At the r2SCAN level, a Ga atom (bonded to 4 O at 1.81 to 1.91 Å) (the lower in coupling of 2 such) in amorphous In-Ga mixed oxide with a molar In-to-Ga ratio of 3:1 (quenched structure 2, no defects) (remark: such values missed their lab check; a learned potential made the glass) shows a quadrupole coupling C_Q of ⁷¹Ga of 13.6 MHz and a field-gradient asymmetry η of 0.55.
According to HSE06-D3//r²SCAN+rVV10, iPrOH adsorbed on bare monoclinic ZrO2(-111) (0.75 intact molecules per nm²) has an adsorption energy (negative if bound) of -1.57 eV.
According to RPBE, a periodically ordered alloy containing 1 B_Si per 16 Si lattice sites in silicon (No. 227) (charge-neutral Si15B cell with F-43m symmetry, under [111] uniaxial tensile stress, remaining stresses zero) has a true tensile stress (at 15% tensile strain) of 18.4 GPa, a true tensile stress (at 15.4% tensile strain) of 18.4 GPa, a true tensile stress (at 15.9% tensile strain) of 18.5 GPa, a true tensile stress (at 17.5% tensile strain) of 18.1 GPa and a true tensile stress (at 20% tensile strain) of 15.4 GPa.
At the r²SCAN+rVV10//rev-vdW-DF2 level, the decomposition of surface-bound SiCl2OH to surface-bound SiCl2 and OH on silicon-terminated Mo3Si(110) (remark: the same calculation in rev-vdW-DF2 missed its lab check) shows an activation barrier from the adsorbed reactant of 0.64 eV.
According to RPBE on rescaled rev-vdW-DF2 geometries, C_Ni in NiSi(010) (Ni/Si-terminated, site depth 5.0 Å) (cell edges b₀ < a₀ < c₀, C sits off the site in the optimized structure) (remark: the same calculation in rev-vdW-DF2 missed its lab check on pure metals) has a substitution energy (C taken from gaseous CH4 minus 2 H2, Ni returned to ferromagnetic solid Ni) of 4.79 eV.
According to r²SCAN+rVV10, Hf(OiPr)4 adsorbed on bare Ru(0001) (0.63 intact molecules per nm²) has a shortest bond from adsorbate Hf to surface Ru of 2.58 Å, a shortest bond from adsorbate O to surface Ru of 2.15 Å, a shortest bond from adsorbate H to surface Ru of 2.06 Å, a largest change in Hf-O bond length on adsorption of 0.203 Å, a largest change in C-O bond length on adsorption of 0.025 Å and a largest change in C-H bond length on adsorption of 0.023 Å.
At the r2SCAN level, an O atom (bonded to 1 Ga and 3 Zn; 2.90 Å from the defect) at an O vacancy holding one H (charge -1; as H on metal; the missing O was bonded to 4 Zn; nearest metals Zn at 1.9 Å, Zn at 2.1 Å, Zn at 2.1 Å, Zn at 2.8 Å and Zn at 3.0 Å) in amorphous oxide with a metal composition of In:Ga:Zn = 1:1:4 (remark: not checked against measurements; a learned potential made the glass; it may ionize in a larger cell; metals trap two of the electrons, and in HSE06 such forms are almost never as stable as charge +1; without the cell's charged background, about 0.2 eV higher per unit of positive charge; with the core hole its sign may differ) shows an initial-state O 1s binding-energy shift (relative to its element's mean in the defect-free film) of -0.03 eV and an initial-state O 1s binding-energy shift (relative to the same atom without the defect) of 0.05 eV.
According to rev-vdW-DF2, the V_Se–V_Se vacancy pair (adjacent sites, same plane) in free-standing puckered ML GeSe (remark: the same atoms are lower as another defect; not checked against measurements) has a formation energy when neutral (from solid Se) of 3.40 eV, a formation energy when neutral (Ge-rich) of 2.82 eV and a formation energy when neutral (Se-rich) of 3.40 eV.
According to r2SCAN, the Σ83 (735)[11-2] symmetric tilt grain boundary in rock-salt TiC (remark: not checked against measurements) has a work of separation to the crystal's plain, relaxed faces of 5.78 J/m² and a work of cleaving the perfect crystal on the boundary's planes of 8.61 J/m².
At the RPBE on rescaled r²SCAN geometries level, the B–vacancy complex in molybdenum (No. 229) (B coordinated by 13 Mo, vacancy formation energy included, B from B2H6 releasing H2) (remark: not checked against measurements) shows a solution energy (without zero-point energy) of 2.09 eV and a solution energy (with zero-point energy from r2SCAN) of 1.70 eV.
At the PBEsol level, rutile TiO2 with 1 Ga for Ti and 1 Cl for O in 8 formula units (lowest arrangement found, stress-free, space group Cm, the ideal rutile cell's axes a ≤ b) (remark: not checked against measurements) shows a lattice constant a of 4.704 Å, a lattice constant b of 4.704 Å, a lattice constant c of 2.970 Å, a volume per formula unit of 32.77 Å³ and a largest deviation of a cell angle from 90° of 4.1 degrees.
At the transition-state theory on CCSD(T)//PBE0-D3(BJ) level, the gas-phase reaction WHBr4 → WBr3 + HBr (remark: not checked against measurements; the program warned about an electronic state; the products need a change of spin) shows a log10 of the high-pressure rate constant in s⁻¹ (200 °C) of -7.4, a log10 of the high-pressure rate constant in s⁻¹ (300 °C) of -3.6 and a log10 of the high-pressure rate constant in s⁻¹ (400 °C) of -1.0.
At the ωB97M-V//ωB97X-D3(BJ) level, the gas-phase EI fragmentation pathway RuH(CO)2 + e⁻ → [RuH(CO)]⁺ + CO + 2e⁻ (remark: not checked against measurements) shows a thermochemical threshold energy at 0 K of 9.42 eV.
At the r2SCAN level, the F_O defect in amorphous In2O3 (charge: +1, species: fluoride, F neighbors: In 2.13 Å, In 2.14 Å, In 2.28 Å) (remark: a learned potential made the glass) shows a highest harmonic wavenumber of the defect's atoms, with the host held of 463 cm-1 and a Bader charge of that F of -0.80 e.
At the ωB97M-V//ωB97X-D3(BJ) level, the gas-phase electron-impact dissociative ionization WCl5(NCO) + e⁻ → NCO⁺ + WCl5 + 2e⁻ (remark: not checked against measurements; far from the other functionals) shows a thermochemical threshold energy at 0 K of 14.00 eV.
According to CCSD(T)//ωB97X-D3(BJ), the gas-phase ion-pair formation e⁻ + Ru(allyl)Br → RuBr⁻ + allyl⁺ + e⁻ (remark: not checked against measurements) has a thermochemical threshold energy at 0 K of 9.77 eV.
At the transition-state theory on r²SCAN+rVV10 level, the ligand transfer F* + HI → I* + HF, which hands I to a top Zr atom (originally bonded to 6 F) on beta-ZrF4 (100) (1.54 nm^2 surface supercell) (remark: this method missed its lab check on barriers; a lower path may exist; the products lie above the transition state) shows a log10 of the rate of crossing the barrier in s⁻¹ (from the gas at 1 Torr, per free site, 150 °C) of 1.1, a log10 of the rate of crossing the barrier in s⁻¹ (from the gas at 1 Torr, per free site, 250 °C) of 1.2, a log10 of the rate of crossing the barrier in s⁻¹ (from the gas at 1 Torr, per free site, 350 °C) of 1.4, a log10 of the rate constant of crossing the barrier in s⁻¹ (from the adsorbed state, 150 °C) of 4.8, a log10 of the rate constant of crossing the barrier in s⁻¹ (from the adsorbed state, 250 °C) of 6.2 and a log10 of the rate constant of crossing the barrier in s⁻¹ (from the adsorbed state, 350 °C) of 7.2.
According to HSE06, V_O + Cl near the interface of a-Al2O3 on bixbyite In2O3(001) (z = 0.1 Å into amorphous Al2O3, with z = 0 at interface 1) (remark: one site in one model; includes a wider rearrangement of the stack; not checked against measurements) has a binding energy (positive if bound) relative to a free Cl atom (charge +1 before and after) of 2.25 eV.
According to r²SCAN+rVV10, the reaction O-H* + Ru(EtCp)2 → O-Ru(EtCp)* + EtCpH (Ru(EtCp)2 = bis(ethylcyclopentadienyl)ruthenium) on amorphous TiO2 film surface with an areal OH density of 4.1/nm² (simulation cell cross-section 1.46 nm²) (remark: this method missed its lab check on barriers; one patch of a glass that a learned potential made) has an activation barrier (from the adsorbed state) of 1.66 eV and a transition-state energy (relative to the separated reactants) of 0.40 eV.
According to HSE06-D3(BJ)//r²SCAN+rVV10, the reaction O-H* + Hf(NMe2)4 → O-Hf(NMe2)3* + HNMe2 (Hf(NMe2)4 = tetrakis(dimethylamido)hafnium) at a full inhibitor layer of butyl(dimethylamino)dimethylsilane (bound by SiMe2(nBu)(NMe2) + H* → SiC6H15* + C2H7N; 2.1 per nm²) on amorphous SiO2 film surface with an areal OH density of 4.1/nm² (simulation cell cross-section 1.45 nm²) (remark: not checked against measurements; from a constrained structure, not a true saddle; one patch of a glass that a learned potential made; the slab has a lower form; the true top may be higher) has a transition-state energy (relative to the separated reactants) of 0.22 eV and an activation barrier (from the adsorbed state) of 1.13 eV.
At the ωB97M-V/SMD//B3LYP-D4 level, the intermediate formed during Si–O scission of the SiO2 model cluster Si(OSiH3)2(OH)-OSiH3 by aqueous H2SO4 (3 further explicit waters, etchant at 1 mol/L, its parts already together, associative path; at this point: adduct) shows a Si-O Wiberg bond order (bond to the leaving group) of 0.35, an intrinsic atomic orbital charge on the central Si of 1.87 e and an intrinsic atomic orbital charge on the leaving O of -0.82 e.
According to B2GP-PLYP-D3(BJ)//ωB97X-D3(BJ), the gas-phase electron-impact dissociative ionization TeH(CF3) + e⁻ → CF3⁺ + TeH + 2e⁻ (remark: not checked against measurements) has a thermochemical threshold energy at 0 K of 11.15 eV.
At the r²SCAN+rVV10 level, a surface W atom (bonded to 10 W, and to 2 C of the adsorbate; 0.1 Å above the adsorbate-free surface's top heavy atom) beside intact adsorbed pyrrole on pristine W(110) (surface coverage 0.88 nm⁻²) shows a shortest bond length W-W of 2.71 Å, a longest bond length W-W of 3.24 Å and a bond length W-C (to the adsorbate) of 2.45 Å.
At the LDA on r²SCAN+rVV10 geometries level, N in place of O at the 180° domain wall on (100) in polar orthorhombic (Pca21) ZrO2 (with the tetragonal pattern reversed and the polar layers in register, charge -1, defect at (0.25, 0.75, 0.25) of the non-polar parent's cell, 3-fold O site, one defect per 51 Å² of wall) (remark: not checked against measurements; the wall slides freely from some places; uncorrected for its images' field, which can attract the wall) shows a binding energy to the wall (positive if they attract) of 0.061 eV.
At the r²SCAN-D4/SMD//B3LYP-D4 level, the water-induced splitting of the Si–N linkage of Si(NH2)2(OH)-N(SiH3)2 (a molecular model of silicon nitride) in aqueous media (associative pathway in pure water, 3 extra explicit H2O) (remark: this method missed its lab check; the change with temperature is unreliable; probably overstates the barrier, as another protonated group would leave first; ωB97M-V's Si-N barriers are far below those from measured etch rates) shows a log10 of the Eyring rate per bond in s⁻¹ (80 °C, in pure water) of 2.5 and a log10 of the Eyring rate per bond in s⁻¹ (160 °C, in pure water) of 4.1.
According to PBE0-D3(BJ)//ωB97X-D3(BJ), the vapor-phase elimination of atomic F from GeF(OH)2 to give Ge(OH)2 (remark: not checked against measurements) has a bond dissociation energy at 0 K of 3.11 eV.
At the PBEsol on r²SCAN geometries level, one impact of a neutral 25 eV Ar atom on Si0.5Ge0.5(100)-(2×1):Cl surface with one Cl bonded to each dimer atom (incident along the normal, aimed at a point 0.1 Å from the highest atom, which is Cl, on a line that passes 0.10 Å from Cl 2.0 Å above the top and 0.75 Å from Ge at the top, slab at 0 K, at the moment of the greatest force on the projectile) (remark: not checked against measurements; one trajectory, not a mean) shows a potential energy (relative to the slab at rest and the projectile far away) of 13.26 eV.
At the HSE06 on r²SCAN+rVV10 geometries level, monolayer H-MoTe2 on a polar monolayer of α-In2Se3 (2×2 on √3×√3 cells, rotated by 30°, the polar layer strained to fit, the polar layer's dipole towards H-MoTe2, which lies on its fourfold side) (remark: not checked against measurements) shows a calculated band gap of 1.21 eV.
At the HSE06 level, N vacancy close to the Si(001)/Si4O5N2 interface (1.9 Å inside amorphous Si4O5N2 from interface 2, site with 3 bonds to Si, E_F set at E_V of Si, exchange with N2 molecules) (remark: one site in one model; a lower state of another sort isn't counted; not checked against measurements) shows a formation energy (charge 0) of 4.71 eV.
At the PBE0-D3(BJ)//ωB97X-D3(BJ) level, the gas-phase DEA channel AlH(NH2)2 + e⁻ → AlH(NH2) + NH2⁻ (remark: not checked against measurements) shows a thermochemical threshold energy at 0 K of 3.85 eV.
According to r²SCAN+rVV10, polar orthorhombic (Pca21) HfO2 ((011) film at -2% biaxial strain, uniform polarization reversal with the polar and spacer layers swapping roles) has a mean travel of the anions relative to the cations of 0.594 Å and an effective charge of an anion over its travel of -1.97 e.
According to r²SCAN+SOC, ScPd (Pm-3m) (r2SCAN structure) has a mean Fermi velocity of 7.29 ×10⁵ m/s.